the palladium platinum telluride PdPtTe3 (space group R-3m) was studied in r²SCAN+rVV10, where its bulk modulus B equals 64 GPa.

intermetallic W2Cr (space group Cmcm) was studied in r²SCAN, where its formation energy from the elements equals 0.14 eV atom⁻¹.

Li5La5Si4N12 (space group P-4b2) was studied in r²SCAN, where its m_e* (DOS) equals 2.5 m_e, its effective density of states in the conduction band at 300 K equals 1e+20 per cm³, its spacing of the two lowest CBs equals 0.00 eV, its hole effective mass equals 8.7 m_e, its m_h* (DOS) equals 7.5 m_e and its valence band effective density of states N_v at 300 K equals 5.1e+20 per cm³.

Within r²SCAN, Ca3OsO6 (space group P21/c) is found to have a m_e* (DOS) of 9.6 m_e, an effective density of states in the conduction band at 300 K of 7.5e+20 per cm³, a separation between the lowest conduction band and the next one of the same spin of 0.00 eV, a hole effective mass of 8.0 m_e, a m_h* (DOS) of 12 m_e and a valence band effective density of states N_v at 300 K of 1.1e+21 per cm³.